SrPt5 [P6/mmm], (10-11) surface, ending in half a plane of Pt over Pt and SrPt2 | r2SCAN | vacuum work function: 4.6 eV
Al1 Cu2 Ir1 Sc4(10-11) surface [No. 166], Sc termination above Cu, Sc and Ir | r2SCAN | vacuum work function: 3.2 eV
S2 Sc4 Si1(130) surface [No. 63], ScSi termination above 2 Sc | r2SCAN | vacuum work function: 3.4 eV
Ge1 Ni4 Si3(100) surface [No. 6], half a layer of Ge termination above Si | r2SCAN | vacuum work function: 4.8 eV